## ALD surface step Ir(CH$_2$CHCH$_2$)(CO)$_3$* + H* → Ir(CO)$_3$* + CH$_3$CHCH$_2$* on Ir(211) with 5.5 nm⁻² of preadsorbed H, simulation cell of 1.82 nm² in the surface plane
r2SCAN+rVV10//rev-vdW-DF2 results
remark: the same calculation in rev-vdW-DF2 missed its lab check on clean surfaces' barriers; an adsorbed state may be short-lived; it may split as it lands; only an estimate, as no saddle converged
activation barrier with respect to the separately adsorbed reactants: 0.61 eV

## reaction Rh(acac)* + O* → Rh(CH$_3$C(O)CHC(CH$_2$)O)* + OH* on Rh(100), acac: acetylacetonate
rev-vdW-DF2 results
remark: this method missed its lab check
activation barrier with respect to the separately adsorbed reactants: 1.09 eV

## reaction CuI* + Al* → AlI* + Cu* on Al/Cu-terminated η2-CuAl(001) (axes b < c < a)
RPBE//rev-vdW-DF2 results
activation barrier with respect to the separately adsorbed reactants: 0.69 eV

## reaction MoO2(acac)2* + H* → MoO2(acac)* + Hacac* on Mo(321) precovered with 7.8 H per nm², 1.67 nm² cell, Hacac: acetylacetone (enol), acac: acetylacetonate
optB88-vdW//rev-vdW-DF2 results
remark: the same calculation in rev-vdW-DF2 missed its lab check on clean surfaces' barriers; the barrier may be far too high, as the path may not begin at the reactant's lowest pose; DFT didn't follow the whole path
activation barrier with respect to the separately adsorbed reactants: 1.47 eV

## surface reaction AlH$_3$Cl* + NiCl* ⟶ AlH$_2$Cl* + NiHCl* on the Al-terminated NiAl(100) slab
r2SCAN+rVV10//rev-vdW-DF2 results
remark: the same calculation in rev-vdW-DF2 missed its lab check
activation barrier with respect to the separately adsorbed reactants: 0.50 eV

## reaction Ru(C6H6)(chd)* + O* → Ru(chd)* + cyclo[CH(O)CHCHCHCHCH]* on Ru(0001) precovered with 5.0 O per nm², 1.59 nm² cell, chd: 1,3-cyclohexadiene
optB88-vdW//rev-vdW-DF2 results
remark: the same calculation in rev-vdW-DF2 missed its lab check on clean surfaces' barriers; only an estimate, as no saddle converged
activation barrier with respect to the separately adsorbed reactants: 1.13 eV

## the reaction ZrF4* + H* → ZrF3* + HF* on Al-terminated D023-ZrAl3(110)
RPBE//rev-vdW-DF2 results
remark: a lower minimum lies just before the saddle
activation barrier with respect to the separately adsorbed reactants: 2.85 eV

## reaction MoF5* + SiI3* → MoF4* + SiFI3* on Mo/Si-terminated tetragonal MoSi2(110)
RPBE//rev-vdW-DF2 results
remark: only an estimate, as no saddle converged; further bonds break past the saddle
activation barrier with respect to the separately adsorbed reactants: 0.96 eV

## the reaction H2* + Cl* → HCl* + H* on Si-terminated CoSi2(111) precovered with 9.9 Cl per nm², 1.12 nm² cell
optB88-vdW//rev-vdW-DF2 results
remark: the same calculation in rev-vdW-DF2 missed its lab check on clean surfaces' barriers; the surface itself rearranges; the layer rearranges into a lower form than its reference; the layer has a lower arrangement that the search missed; the barrier may be too high, as the path starts above the reactants' lowest state; may include a further rebuilding of the surface
activation barrier with respect to the separately adsorbed reactants: 2.53 eV
E$_a$ of the reverse step, with the products adsorbed apart as the reference: 2.63 eV

## reaction Pt(CH3)3(Cp)* + H* → Pt(CH3)3* + CpH* on Pt(111)
RPBE//rev-vdW-DF2 results
remark: only an estimate, as no saddle converged
activation barrier with respect to the separately adsorbed reactants: 0.79 eV

## the reaction Si2H6* + F* → SiH3SiH2* + HF* on Si/Ti-terminated Ti5Si3(0001)
r2SCAN+rVV10//rev-vdW-DF2 results
remark: the same calculation in rev-vdW-DF2 missed its lab check; run without spin, with rev-vdW-DF2's change with spin added; the program warned about an electronic state; a much lower path may exist
activation barrier with respect to the separately adsorbed reactants: 3.10 eV

## reaction HfCp2(NH)* + H* → HfCp(NH)* + CpH* on Hf/N-terminated HfN(100)
r2SCAN+rVV10//rev-vdW-DF2 results
remark: the same calculation in rev-vdW-DF2 missed its lab check; an adsorbate's ring lies on the surface, and has nearly left its metal; the saddle is only one stage's, and another may be higher; the barrier may be far too high, as the path may not begin at the reactant's lowest pose; DFT didn't follow the whole path
activation barrier with respect to the separately adsorbed reactants: 2.20 eV

## reaction Ni(tmeda)Cl2* + AlCl2* → Ni(tmeda)Cl* + AlCl3* on Al-terminated Ni2Al3(10-11), tmeda: tetramethylethylenediamine
RPBE//rev-vdW-DF2 results
activation barrier with respect to the separately adsorbed reactants: 0.43 eV

## reaction AlI$_3$* + CuI* → AlI$_4$* + Cu* on Al/Cu-terminated θ-CuAl$_2$(101)
optB88-vdW//rev-vdW-DF2 results
remark: the same calculation in rev-vdW-DF2 missed its lab check; further bonds break past the saddle; the top lies below the separated reactants or products
activation barrier with respect to the separately adsorbed reactants: 0.46 eV